orthorhombic CdEuGeSe₄ (Ama2, No. 40)
functional: HSEsol
remark: in its own antiferromagnetic order
net spin moment: 0.00 μB/atom

cubic Fe₄LaSb₁₂ (Im3̄, No. 204)
functional: vdW-DF3-opt2
a: 9.137 angstrom
experiment: a = 9.139 Å (filled skutterudite)